DFT results

Calculations on the aqueous cleavage of the Si-Si bond of SiH(SiH3)(OH)-SiH3 (a cluster model of silicon) by water (helped by NH3) (3 further explicit waters, etchant at 1 mol/L, associative path) with ωB97M-V/C-PCM//B3LYP-D4 (remark: this method missed its lab check) yield a Gibbs free energy of association of the separated reactants into the reactant complex at 25 °C of 20.7 kJ mol⁻¹, a ΔG_TS1 referenced to the separate reactants (Si–O bond making and H transfer, T = 25 °C) of 49.7 kJ mol⁻¹, a G(first intermediate, adduct) − G(separated reactants) at 25 °C of 44.2 kJ mol⁻¹, a ΔG(TS2, Si–Si cleavage) vs. separated reactants at 25 °C of 52.4 kJ mol⁻¹, a Gibbs free energy change at 25 °C from the separated reactants to the second intermediate, with the bond broken and a new group bonded to the central atom of 35.4 kJ mol⁻¹ and a free energy of the third activated complex (H transfer) relative to the sum of the individual reactant free energies at 25 °C of 41.3 kJ mol⁻¹. Calculations on two-HF cleavage of the Si–C bond of Si(OH)F2–CH2SiH3 in aqueous solution, a cluster model of either SiC or SiCO (microsolvated by 3 additional H2O, c(preassociated etchant) = 1 mol/L, associative path) with PBE0-D3(BJ)/SMD//B3LYP-D4 (remark: this method missed its lab check) yield a Gibbs free energy of association of the separated reactants into the reactant complex at 25 °C of 24.0 kJ mol⁻¹, a free energy of activation from the separated reactants to the first transition state at 25 °C (Si–F bond formation with 4 hydrogen transfers) of 49.5 kJ mol⁻¹, a G(first intermediate, adduct) − G(separated reactants) at 25 °C of 27.8 kJ mol⁻¹, a Gibbs energy change from the separated reactants to transition state 2 (formation of the Si–F bond accompanied by hydrogen transfer) at 25 °C of 63.4 kJ mol⁻¹, a Gibbs energy ΔG of the 2nd intermediate (addition complex) relative to the infinitely separated reactants at 25 °C of 48.3 kJ mol⁻¹ and a Gibbs energy of the third transition state relative to the separated reactants (Si-C breaks and 3 H transfers, 25 °C) of 143.2 kJ/mol. With ωB97M-V/C-PCM//B3LYP-D4, we obtain for the aqueous cleavage of the Si-O bond of SiH2(GeH3)-OH (a cluster model of SiGe) by OH⁻ (3 additional explicit water molecules, 1 M etchant, associative mechanism) (remark: this method missed its lab check) a Gibbs free energy of association of the separated reactants into the reactant complex at 25 °C of -16.2 kJ mol⁻¹, a relative Gibbs energy of TS1 (Si-O formation, 25 °C, separated reactants taken as zero) of 35.1 kJ mol⁻¹, a G_rel of the intermediate (adduct, 25 °C, separated reactants as reference) of -6.8 kJ mol⁻¹, a Gibbs energy of the Si–O cleavage/H-transfer transition state TS2 at 25 °C relative to the reactants at infinite separation of 34.2 kJ mol⁻¹ and a Gibbs free energy change from the separated reactants to the product complex at 25 °C of -16.9 kJ mol⁻¹. Calculations on the cleavage of the Sc–O bond by H3PO4 in water for the ScCl2(H2O)-OSc(OH)2(H2O) cluster model of Sc2O3 (pathway with the entering group first bound to the metal, at 1 M etchant with 3 more explicit waters) with LC-ωPBE-D3(BJ)/SMD//B3LYP-D4 (remark: this method missed its lab check; includes the metal's uptake of water; the metal may hold too few waters; forms with a further bridge, which can be much lower, were left out) yield a Gibbs free energy of association of the separated reactants into the reactant complex at 25 °C of -110.7 kJ mol⁻¹, a relative Gibbs energy of TS1 (Sc-O formation, 25 °C, separated reactants taken as zero) of -99.5 kJ mol⁻¹, a G_rel of the 1st intermediate (intact bond, new metal-bound group other than H2O, T = 25 °C, referenced to separated reactants) of -159.1 kJ mol⁻¹, a ΔG of the second intermediate vs. separated reactants (bond intact, new ligand other than H2O on the metal, 25 °C) of -125.7 kJ mol⁻¹, a G(TS3, Sc-O breaking) − ΣG(isolated reactants) at 25 °C of -114.8 kJ mol⁻¹ and a Gibbs free energy change from the separated reactants to the product complex at 25 °C of -132.0 kJ mol⁻¹. With ωB97M-V/SMD//B3LYP-D4, we obtain for aqueous-phase scission of the scandium–nitrogen bond in ScCl2(H2O)-NHSc(OH)2(H2O) (a molecular model for ScN) by the HF2⁻ ion (pathway with the entering group first bound to the metal, at 1 M etchant with 3 more explicit waters) (remark: this method missed its lab check; includes the metal's uptake of water; the metal may hold too few waters; forms with a further bridge, which can be much lower, were left out) a Gibbs free energy of association of the separated reactants into the reactant complex at 25 °C of -103.6 kJ mol⁻¹, a relative Gibbs energy of TS1 (Sc-F formation, 25 °C, separated reactants taken as zero) of -69.4 kJ mol⁻¹, a G_rel of the 1st intermediate (intact bond, new metal-bound group other than H2O, T = 25 °C, referenced to separated reactants) of -145.6 kJ mol⁻¹, a Gibbs free energy of TS2 (Sc–F bond formation) relative to the separated reactants at 25 °C of -106.1 kJ mol⁻¹, a ΔG of the second intermediate vs. separated reactants (bond intact, new ligand other than H2O on the metal, 25 °C) of -173.0 kJ mol⁻¹ and a Gibbs free energy change from the separated reactants to the product complex at 25 °C of -237.0 kJ mol⁻¹. Calculations on hydrolysis of the Ge–Si bond in the SiGe cluster model GeH2(SiH3)-SiH3 by H2O in aqueous solution (direct pathway with no adduct intermediate, in pure water, 2 extra water molecules treated explicitly) with ωB97M-V/C-PCM//B3LYP-D4 (remark: this method missed its lab check) yield a Gibbs free energy of association of the separated reactants into the reactant complex at 25 °C of 36.1 kJ mol⁻¹, a Gibbs energy of activation Δ‡G at 25 °C referenced to the separated reactants (Ge–O bond making, Ge–Si bond breaking, hydrogen transfer) of 216.2 kJ mol⁻¹ and a Gibbs free energy change from the separated reactants to the product complex at 25 °C of 36.6 kJ mol⁻¹. With PBE0-D3(BJ)/SMD//B3LYP-D4, we obtain for the aqueous cleavage of the Si-N bond of SiF3-NHSi(CH3)3 (a cluster model of SiCN) by acid hydrolysis with H3O⁺ (3 further explicit waters, etchant at 1 mol/L, associative path) (remark: this method missed its lab check; probably too high, as the hydronium must stay beside the bond) a Gibbs free energy of association of the separated reactants into the reactant complex at 25 °C of 30.1 kJ mol⁻¹, a G(first intermediate, adduct) − G(separated reactants) at 25 °C of 52.0 kJ mol⁻¹, a Gibbs energy ΔG of the 2nd intermediate (addition complex) relative to the infinitely separated reactants at 25 °C of 6.4 kJ mol⁻¹, a free energy of the third activated complex (H transfer) relative to the sum of the individual reactant free energies at 25 °C of 10.7 kJ mol⁻¹, a G(INT3, adduct) − G(separated reactants) at 25 °C of -5.1 kJ mol⁻¹ and a Gibbs free energy of TS4 (Si–N cleavage and H transfer) relative to the separated reactants at 25 °C of 37.9 kJ mol⁻¹. With LC-ωPBE-D3(BJ)/SMD//B3LYP-D4, we obtain for aqueous-phase scission of the silicon–oxygen bond in Si(OH)2F-OSiH3 (a molecular model for SiO2) by the HF2⁻ ion (2 additional explicit water molecules, 1 M etchant, associative mechanism) (remark: this method missed its lab check) a Gibbs free energy of association of the separated reactants into the reactant complex at 25 °C of 9.2 kJ mol⁻¹, a relative Gibbs energy of TS1 (Si-F formation, 25 °C, separated reactants taken as zero) of 28.2 kJ mol⁻¹, a G(first intermediate, adduct) − G(separated reactants) at 25 °C of 13.4 kJ mol⁻¹, a Gibbs energy ΔG of the 2nd intermediate (addition complex) relative to the infinitely separated reactants at 25 °C of 33.3 kJ mol⁻¹ and a Gibbs free energy change from the separated reactants to the product complex at 25 °C of 3.2 kJ mol⁻¹. Calculations on the cleavage of the Sc–N bond by HCl in water for the Sc(OH)F(H2O)-NHSc(OH)2(H2O) cluster model of ScN (3 extra explicit H2O, [preassociated etchant] = 1 M, via initial coordination of the entering group to the metal) with ωB97M-V/SMD//B3LYP-D4 (remark: this method missed its lab check; includes the metal's uptake of water; the metal may hold too few waters; forms with a further bridge, which can be much lower, were left out) yield a Gibbs free energy of association of the separated reactants into the reactant complex at 25 °C of -132.7 kJ mol⁻¹, a relative Gibbs energy of TS1 (Sc-Cl formation, 25 °C, separated reactants taken as zero) of -100.0 kJ mol⁻¹, a ΔG(INT) relative to isolated reactants (bond unbroken, new metal-bound group other than H₂O, T = 25 °C) of -142.0 kJ mol⁻¹, a Gibbs energy of the Sc–N cleavage/H-transfer transition state TS2 at 25 °C relative to the reactants at infinite separation of -87.7 kJ mol⁻¹ and a Gibbs free energy change from the separated reactants to the product complex at 25 °C of -191.1 kJ mol⁻¹. With PBE0-D3(BJ)/SMD//B3LYP-D4, we obtain for aqueous-phase Si–H scission by HF2⁻ in the Si(SiH3)3-H cluster model of Si (A-type (associative) path, +1 explicit H2O, 1 M etchant) (remark: this method missed its lab check; with so few waters the separated reactants lie too high, so the etchant seems too reactive) a Gibbs free energy of association of the separated reactants into the reactant complex at 25 °C of 36.3 kJ mol⁻¹, a relative Gibbs energy of TS1 (Si-F formation, 25 °C, separated reactants taken as zero) of 73.8 kJ mol⁻¹, a G_rel of the intermediate (adduct, 25 °C, separated reactants as reference) of 68.2 kJ mol⁻¹ and a Gibbs free energy change from the separated reactants to the product complex at 25 °C of -11.9 kJ mol⁻¹. With r2SCAN-D4/SMD//B3LYP-D4, we obtain for the cleavage of the Sc–N bond by HCl in water for the ScCl2(H2O)-NHSc(OH)2(H2O) cluster model of ScN (3 extra explicit H2O, [preassociated etchant] = 1 M, via initial coordination of the entering group to the metal) (remark: this method missed its lab check; includes the metal's uptake of water; the metal may hold too few waters; forms with a further bridge, which can be much lower, were left out) a Gibbs free energy of association of the separated reactants into the reactant complex at 25 °C of -111.1 kJ mol⁻¹, a relative Gibbs energy of TS1 (Sc-Cl formation, 25 °C, separated reactants taken as zero) of -85.1 kJ mol⁻¹, a ΔG(INT) relative to isolated reactants (bond unbroken, new metal-bound group other than H₂O, T = 25 °C) of -127.5 kJ mol⁻¹, a Gibbs energy of the Sc–N cleavage/H-transfer transition state TS2 at 25 °C relative to the reactants at infinite separation of -73.8 kJ mol⁻¹ and a Gibbs free energy change from the separated reactants to the product complex at 25 °C of -173.5 kJ mol⁻¹. With r2SCAN-D4/SMD//B3LYP-D4, we obtain for the water-phase oxidation of Si-H in the SiGe model cluster SiH(GeH3)2-H by H2O2 with NH3 (3 extra waters included explicitly, relative to the preassociated etchant at 1 M, multistep oxidation path) (remark: this method missed its lab check) a Gibbs free energy of association of the separated reactants into the reactant complex at 25 °C of 27.6 kJ mol⁻¹, a ΔG_TS1 referenced to the separate reactants (Si–O bond making and H transfer, T = 25 °C) of 52.2 kJ mol⁻¹, a G_rel of the intermediate (adduct, 25 °C, separated reactants as reference) of 42.9 kJ mol⁻¹, a relative Gibbs energy of TS2 at 25 °C (forming H–O, breaking Si–H and O–O, separated reactants = 0) of 66.6 kJ mol⁻¹ and a Gibbs free energy change from the separated reactants to the product complex at 25 °C of -390.6 kJ mol⁻¹. With ωB97M-V/SMD//B3LYP-D4, we obtain for hydrolysis of the Cd–Se bond in the CdSe cluster model Cd(OH)(H2O)2-SeH by H2O in aqueous solution (pure-water hydrolysis, 3 explicit water molecules added) (remark: this method missed its lab check; includes the metal's uptake of water; the metal may hold too few waters) a Gibbs free energy of association of the separated reactants into the reactant complex at 25 °C of -5.3 kJ mol⁻¹, a G(TS) − ΣG(isolated reactants) for Cd–Se bond cleavage at 25 °C of 49.8 kJ mol⁻¹ and a Gibbs free energy change from the separated reactants to the product complex at 25 °C of 40.1 kJ mol⁻¹. Calculations on the oxidation of the Si-Si bond in the silicon cluster model SiHF2-SiH3 by H2SO5 in aqueous solution (3 extra waters included explicitly, relative to the preassociated etchant at 1 M, multistep oxidation path) with ωB97M-V/SMD//B3LYP-D4 (remark: this method missed its lab check) yield a Gibbs free energy of association of the separated reactants into the reactant complex at 25 °C of 25.1 kJ mol⁻¹, a G_rel of the intermediate (adduct, 25 °C, separated reactants as reference) of 48.6 kJ mol⁻¹, a Gibbs energy at 25 °C of the second activated complex (formation of Si–O, scission of Si–Si and O–O, transfer of hydrogen) taking the separated reactants as zero of 69.9 kJ mol⁻¹ and a Gibbs free energy change from the separated reactants to the product complex at 25 °C of -530.7 kJ mol⁻¹. With ωB97M-V/C-PCM//B3LYP-D4, we obtain for aqueous H2O2/HCl oxidation of the Si-H bond, with Si(SiH3)(OH)2-H as a cluster model of silicon (3 extra waters included explicitly, relative to the preassociated etchant at 1 M, multistep oxidation path) (remark: this method missed its lab check) a Gibbs free energy of association of the separated reactants into the reactant complex at 25 °C of 9.8 kJ mol⁻¹, a free energy of activation from the separated reactants to the first transition state at 25 °C (Si–O bond formation with 2 hydrogen transfers) of 54.2 kJ mol⁻¹, a G_rel of the intermediate (adduct, 25 °C, separated reactants as reference) of 38.8 kJ mol⁻¹, a ΔG(TS2) relative to separated reactants at 25 °C, H–O forms, Si–H breaks, O–O breaks and 2 H transfers of 102.7 kJ mol⁻¹ and a Gibbs free energy change from the separated reactants to the product complex at 25 °C of -450.5 kJ mol⁻¹. With ωB97M-V/SMD//B3LYP-D4, we obtain for the aqueous cleavage of the Si-N bond of Si(OSi(OH)3)(OH)2-NHSiH3 (a cluster model of nitride with silica on it) by HF2⁻ with NH4⁺ (microsolvated by 3 additional H2O, c(preassociated etchant) = 1 mol/L, associative path) (remark: this method missed its lab check) a Gibbs free energy of association of the separated reactants into the reactant complex at 25 °C of 10.9 kJ mol⁻¹, a relative Gibbs energy of TS1 (Si-F formation, 25 °C, separated reactants taken as zero) of 43.0 kJ mol⁻¹, a G_rel of the intermediate (adduct, 25 °C, separated reactants as reference) of -7.0 kJ mol⁻¹, a ΔG(isolated reactants → transition state 2) for cleavage of the Si–N bond at 25 °C of -4.6 kJ mol⁻¹ and a Gibbs free energy change from the separated reactants to the product complex at 25 °C of -33.6 kJ mol⁻¹.